We ran an estimate of the branch point (r²SCAN+rVV10) on MgMnF5 (space group P-1) (remark: by a rule for s and p bands) and found that its branch-point energy relative to the valence band maximum is 1.36 eV.